First-principles data

Crystal; Symmetry; System; Functional; Result
BaCuAgO2; C2/c; -; r2SCAN; "E_onset (α = 10 μm⁻¹) 2.623 eV; R at 589 nm 20.84 %; refractive index at 589 nm 2.680; imaginary part of the refractive index at 589 nm 0.009; refractive index at 193 nm 1.760; imaginary part of the refractive index at 193 nm 1.243"
monoclinic La1 Mg1 Na1 O6 Te1; P2_1/m; vanadium replacing Te, 1 of 4 replaced; r2SCAN; "E_onset (α = 10 μm⁻¹) 3.865 eV; R at 589 nm 10.25 %; refractive index at 589 nm 1.934; imaginary part of the refractive index at 589 nm 0.105; refractive index at 193 nm 1.994; imaginary part of the refractive index at 193 nm 0.560"
triclinic Ag2 B2 Se3 Te1; P1; -; M08-HX; "E_onset (α = 10 μm⁻¹) 4.916 eV; R at 589 nm 19.59 %; refractive index at 589 nm 2.588; imaginary part of the refractive index at 589 nm 0.000; refractive index at 193 nm 3.385; imaginary part of the refractive index at 193 nm 1.823"
RbCsAu4As2; F222; -; HSE06; "E_onset (α = 10 μm⁻¹) 1.872 eV; R at 589 nm 47.34 %; imaginary part of the refractive index at 589 nm 1.955; refractive index at 193 nm 1.429; imaginary part of the refractive index at 193 nm 1.049"
Be8Se7O; P3m1; -; HSE06; "E_onset (α = 10 μm⁻¹) 5.189 eV; R at 589 nm 17.36 %; refractive index at 589 nm 2.428; imaginary part of the refractive index at 589 nm 0.000; refractive index at 193 nm 3.975; imaginary part of the refractive index at 193 nm 1.207"
tetragonal Cu1 F3 Fr1; I4/mcm; Ga replacing Cu, 1 of 6 replaced; r2SCAN; "E_onset (α = 10 μm⁻¹) 0.334 eV; R at 589 nm 0.615 %; refractive index at 589 nm 1.167; imaginary part of the refractive index at 589 nm 0.032; refractive index at 193 nm 1.783; imaginary part of the refractive index at 193 nm 0.152"
monoclinic Be2 Hg3 Te10 Zn5; Pm; -; r2SCAN; "E_onset (α = 10 μm⁻¹) 2.212 eV; R at 589 nm 31.14 %; refractive index at 589 nm 3.470; imaginary part of the refractive index at 589 nm 0.421; refractive index at 193 nm 1.613; imaginary part of the refractive index at 193 nm 2.394"
orthorhombic In1 Li1 Mg2 Se4; Ama2; -; B3PW91; "E_onset (α = 10 μm⁻¹) 3.794 eV; R at 589 nm 15.04 %; refractive index at 589 nm 2.267; imaginary part of the refractive index at 589 nm 0.000; refractive index at 193 nm 2.864; imaginary part of the refractive index at 193 nm 1.214"